HSE06 predicts that the point defect C_O in ordered Hf0.5Zr0.5O2 [Pc] (ordered alloy, ground-state structure in each charge state) (remark: not checked against measurements) has a transition level above the valence band top at a hydrostatic volume change of -1.5% (+2/-2) of 3.065 eV, a transition level above the valence band top at a hydrostatic volume change of +1.5% (+2/-2) of 3.038 eV, a transition level above the valence band top at -2% biaxial strain in the (001) plane (+2/-2) of 3.101 eV, a transition level above the valence band top at -1% strain under uniaxial stress along [100] (+2/-2) of 3.045 eV and a transition level above the valence band top at +1% strain under uniaxial stress along [100] (+2/-2) of 3.052 eV. HSE06 predicts that interstitial H next to interstitial O in HfO2 [Pca21] (in its lowest form at each charge) (remark: not checked against measurements) has a transition level above the valence band top at a hydrostatic volume change of -1.5% (-1/-3) of 4.311 eV, a transition level above the valence band top at a hydrostatic volume change of +1.5% (-1/-3) of 4.283 eV, a transition level above the valence band top at -2% biaxial strain in the (001) plane (-1/-3) of 4.261 eV, a transition level above the valence band top at +2% biaxial strain in the (001) plane (-1/-3) of 4.281 eV, a transition level above the valence band top at -1% strain under uniaxial stress along [100] (-1/-3) of 4.250 eV and a transition level above the valence band top at +1% strain under uniaxial stress along [100] (-1/-3) of 4.335 eV. HSE06 gives the Si_Al–B_Al center in 2H-aluminum nitride (lowest-energy configuration for each charge state) (remark: not checked against measurements) a transition level above the valence band top at a hydrostatic volume change of -1.5% (0/-1) of 5.195 eV, a transition level above the valence band top at a hydrostatic volume change of +1.5% (0/-1) of 5.087 eV, a transition level above the valence band top at +2% biaxial strain in the (001) plane (0/-1) of 4.882 eV, a transition level above the valence band top at -1% strain under uniaxial stress along [100] in the most favourable orientation (0/-1) of 5.177 eV and a transition level above the valence band top at +1% strain under uniaxial stress along [100] in the most favourable orientation (0/-1) of 5.090 eV. HSE06 predicts that As on Si's site next to O on C's site in 4H-SiC [P63mc] (in its lowest form at each charge) (remark: not checked against measurements) has a transition level above the valence band top at a hydrostatic volume change of -1.5% (+2/+1) of 0.598 eV, a transition level above the valence band top at a hydrostatic volume change of +1.5% (+2/+1) of 0.571 eV, a transition level above the valence band top at -2% biaxial strain in the (001) plane (+2/+1) of 0.532 eV, a transition level above the valence band top at +2% biaxial strain in the (001) plane (+2/+1) of 0.444 eV, a transition level above the valence band top at -1% strain under uniaxial stress along [100] in the most favourable orientation (+2/+1) of 0.501 eV and a transition level above the valence band top at +1% strain under uniaxial stress along [100] in the most favourable orientation (+2/+1) of 0.526 eV. HSE06 gives the point defect O_i in monoclinic zirconia [P21/c] (lowest-energy configuration for each charge state) (remark: not checked against measurements) a transition level above the valence band top at a hydrostatic volume change of -1.5% (+2/0) of 0.988 eV, a transition level above the valence band top at a hydrostatic volume change of +1.5% (+2/0) of 1.021 eV, a transition level above the valence band top at -2% biaxial strain in the (001) plane (+2/0) of 0.991 eV, a transition level above the valence band top at +2% biaxial strain in the (001) plane (+2/0) of 1.029 eV, a transition level above the valence band top at -1% strain under uniaxial stress along [100] (+2/0) of 1.004 eV and a transition level above the valence band top at +1% strain under uniaxial stress along [100] (+2/0) of 0.990 eV. HSE06 predicts that the point defect Au_Ga in monoclinic gallium oxide (lowest-energy configuration for each charge state) (remark: the supercell may bias an open shell's anisotropy; not checked against measurements) has a transition level above the valence band top at a hydrostatic volume change of -1.5% (+2/+1) of 1.414 eV, a transition level above the valence band top at a hydrostatic volume change of +1.5% (+2/+1) of 1.364 eV, a transition level above the valence band top at -2% biaxial strain in the (001) plane (+2/+1) of 1.468 eV, a transition level above the valence band top at +2% biaxial strain in the (001) plane (+2/+1) of 1.229 eV, a transition level above the valence band top at -1% strain under uniaxial stress along [100] (+2/+1) of 1.387 eV and a transition level above the valence band top at +1% strain under uniaxial stress along [100] (+2/+1) of 1.388 eV. HSE06 gives the point defect Ru_In in bixbyite indium oxide [Ia-3] (lowest-energy configuration for each charge state) (remark: the supercell may bias an open shell's anisotropy; not checked against measurements) a transition level above the valence band top at a hydrostatic volume change of -1.5% (+2/+1) of 1.297 eV, a transition level above the valence band top at a hydrostatic volume change of +1.5% (+2/+1) of 1.353 eV, a transition level above the valence band top at -2% biaxial strain in the (001) plane in the most favourable orientation (+2/+1) of 1.233 eV, a transition level above the valence band top at +2% biaxial strain in the (001) plane in the most favourable orientation (+2/+1) of 1.305 eV, a transition level above the valence band top at -1% strain under uniaxial stress along [110] in the most favourable orientation (+2/+1) of 1.320 eV and a transition level above the valence band top at +1% strain under uniaxial stress along [110] in the most favourable orientation (+2/+1) of 1.343 eV. HSE06 gives the point defect Ti_i in germanium-I (lowest-energy configuration for each charge state) a transition level above the valence band top at a hydrostatic volume change of -1.5% (+2/+1) of 0.144 eV, a transition level above the valence band top at a hydrostatic volume change of +1.5% (+2/+1) of 0.188 eV, a transition level above the valence band top at -2% biaxial strain in the (001) plane in the most favourable orientation (+2/+1) of 0.030 eV, a transition level above the valence band top at +2% biaxial strain in the (001) plane in the most favourable orientation (+2/+1) of 0.028 eV, a transition level above the valence band top at -1% strain under uniaxial stress along [110] in the most favourable orientation (+2/+1) of 0.091 eV and a transition level above the valence band top at +1% strain under uniaxial stress along [110] in the most favourable orientation (+2/+1) of 0.134 eV. HSE06 predicts that Hg on Mg's site in MgO [Fm-3m] (in its lowest form at each charge) (remark: the supercell may bias an open shell's anisotropy; not checked against measurements) has a transition level above the valence band top at a hydrostatic volume change of -1.5% (+2/+1) of 0.503 eV, a transition level above the valence band top at a hydrostatic volume change of +1.5% (+2/+1) of 0.523 eV, a transition level above the valence band top at -2% biaxial strain in the (001) plane in the most favourable orientation (+2/+1) of 0.295 eV, a transition level above the valence band top at +2% biaxial strain in the (001) plane in the most favourable orientation (+2/+1) of 0.424 eV, a transition level above the valence band top at -1% strain under uniaxial stress along [110] in the most favourable orientation (+2/+1) of 0.441 eV and a transition level above the valence band top at +1% strain under uniaxial stress along [110] in the most favourable orientation (+2/+1) of 0.453 eV. HSE06 predicts that the F_i–Li_Ga center in wurtzite gallium nitride (lowest-energy configuration for each charge state) (remark: the pair may not be bound; not checked against measurements) has a transition level above the valence band top at a hydrostatic volume change of -1.5% (-2/-3) of 2.413 eV, a transition level above the valence band top at a hydrostatic volume change of +1.5% (-2/-3) of 2.352 eV, a transition level above the valence band top at -2% biaxial strain in the (001) plane (-2/-3) of 2.459 eV, a transition level above the valence band top at +2% biaxial strain in the (001) plane (-2/-3) of 2.160 eV, a transition level above the valence band top at -1% strain under uniaxial stress along [100] in the most favourable orientation (-2/-3) of 2.363 eV and a transition level above the valence band top at +1% strain under uniaxial stress along [100] in the most favourable orientation (-2/-3) of 2.338 eV. HSE06 gives a vanadium interstitial in diamond cubic silicon [Fd-3m] (lowest-energy configuration for each charge state) (remark: the spin is unsure; a doubtful electronic state) a transition level above the valence band top at a hydrostatic volume change of -1.5% (+2/+1) of 0.420 eV, a transition level above the valence band top at a hydrostatic volume change of +1.5% (+2/+1) of 0.442 eV, a transition level above the valence band top at -2% biaxial strain in the (001) plane (+2/+1) of 0.300 eV, a transition level above the valence band top at +2% biaxial strain in the (001) plane (+2/+1) of 0.268 eV, a transition level above the valence band top at -1% strain under uniaxial stress along [110] (+2/+1) of 0.351 eV and a transition level above the valence band top at +1% strain under uniaxial stress along [110] (+2/+1) of 0.397 eV. HSE06 predicts that the point defect B_i in c-boron nitride (lowest-energy configuration for each charge state) (remark: not checked against measurements) has a transition level above the valence band top at a hydrostatic volume change of -1.5% (+1/0) of 3.845 eV, a transition level above the valence band top at a hydrostatic volume change of +1.5% (+1/0) of 3.742 eV, a transition level above the valence band top at -2% biaxial strain in the (001) plane in the most favourable orientation (+1/0) of 3.898 eV, a transition level above the valence band top at +2% biaxial strain in the (001) plane in the most favourable orientation (+1/0) of 3.569 eV, a transition level above the valence band top at -1% strain under uniaxial stress along [110] in the most favourable orientation (+1/0) of 3.750 eV and a transition level above the valence band top at +1% strain under uniaxial stress along [110] in the most favourable orientation (+1/0) of 3.748 eV.